DFT results

With PET-OMat-S (machine-learned potential), we obtain for Au replacing Pd (Au_Pd) (11-fold site) in Pd6GeSi2 (P31m) (1 in 18) an energy of substitution of 0.84 eV. Calculations on Sb replacing Te (Sb_Te) (site 5 of 6) in ZnHg2Te3 (P1) (1 in 12) with GGA-PBEsol yield an energy of substitution of 0.91 eV. With GGA-PBEsol, we obtain for Cl replacing Se (Cl_Se) (site 1 of 3) in Sn4Pb2S3Se3 (Pm) (1 in 6) an energy of substitution of -0.09 eV. With PBE+D3(BJ), we obtain for vanadium replacing Hf (site 2 of 3) in ZrHf3S7Se (P1) (1 in 6) an energy of substitution of 2.94 eV. Calculations on S replacing N (S_N) in Zr2CN (P4/mmm) (1 in 8) with MACE-MPA-0 (machine-learned potential) yield an energy of substitution of 1.26 eV. With r²SCAN, we obtain for As replacing Te (As_Te) in cinnabar-type mercury telluride (1 in 12) an energy of substitution of 1.05 eV. Calculations on Ta substituting for Mo in WMoO6 (P4mm) (1 in 4) with PW91 (remark: doubtful: it includes the strain energy of another functional's geometry) yield an energy of substitution of -1.30 eV. With GGA-PBEsol, we obtain for As replacing Si (As_Si) in NiCo3Si8 (Pm-3m) (1 in 16) an energy of substitution of 0.88 eV. Calculations on F replacing O (F_O) (next to 2 Sb) in TaSbO5 (Pm) (1 in 20) with r²SCAN (remark: doubtful: it includes the strain energy of another functional's geometry) yield an energy of substitution of -0.49 eV. Calculations on Bi replacing Ge (Bi_Ge) (site 10 of 11) in SnGe11 (P3m1) (1 in 44) with r²SCAN (remark: doubtful: it includes the strain energy of another functional's geometry) yield an energy of substitution of 0.99 eV. Calculations on Sn replacing Mg (Sn_Mg) in Mg2Pt (Fm-3m) (1 in 16) with GGA-PBE (remark: doubtful) yield an energy of substitution of 0.03 eV. Calculations on Al replacing Si (Al_Si) in CdSiCTe (P3m1) (1 in 9) with PET-OMAD-S (machine-learned potential) yield an energy of substitution of -0.39 eV. Calculations on Ga replacing Cd (Ga_Cd) in greenockite (cadmium sulphide) (1 in 18) with PET-MAD-S 1.6 (machine-learned potential) yield an energy of substitution of 0.17 eV. With PBEsol+D3(BJ), we obtain for Rb replacing Cs (Rb_Cs) in Cd4CsAs3 (P4/mmm) (1 in 4) (remark: doubtful: it includes the strain energy of another functional's geometry) an energy of substitution of 0.30 eV. Calculations on Ti replacing Hf (Ti_Hf) in C15 Zn2Hf (1 in 8) with r²SCAN (remark: doubtful: it includes the strain energy of another functional's geometry) yield an energy of substitution of -0.41 eV. With GGA-PBEsol, we obtain for Cl replacing O (Cl_O) in cubic gadolinia (1 in 24) an energy of substitution of 3.68 eV. Calculations on As substituting for Ge (site 2 of 5) in Ge5Si3 (P3m1) (1 in 20) with GGA-PBEsol yield an energy of substitution of 0.42 eV. Calculations on N replacing O (N_O) (site 2 of 2) in magnesium orthosilicate (Mg2SiO4) (P-3m1) (1 in 24) with r²SCAN (remark: doubtful: it includes the strain energy of another functional's geometry) yield an energy of substitution of 5.53 eV. With SevenNet-l3i5 (machine-learned potential), we obtain for Si replacing C (Si_C) in LaB5C (P4mm) (1 in 4) an energy of substitution of 0.78 eV. With PET-OMat-S (machine-learned potential), we obtain for Sc replacing Hf (Sc_Hf) in C11b CuHf2 (1 in 18) an energy of substitution of 0.18 eV. With revPBE, we obtain for Y substituting for Sr in SrAl4 (I4/mmm) (1 in 5) (remark: doubtful: it includes the strain energy of another functional's geometry) an energy of substitution of 0.31 eV. With GGA-PBEsol, we obtain for Sb replacing Se (Sb_Se) in AlAgSSe (R3m) (under +3% of biaxial strain in the (0001) plane (on the ordered crystal's own axes), 1 in 7) an energy of substitution of 1.07 eV. With vdW-DF-C09, we obtain for vanadium replacing Ti in MAX-phase Ti2CGe (1 in 16) (remark: doubtful: it includes the strain energy of another functional's geometry) an energy of substitution of 0.76 eV. Calculations on Sn substituting for Al in B2 IrAl (Pm-3m) (1 in 16) with PET-OMAD-S (machine-learned potential) yield an energy of substitution of 2.58 eV.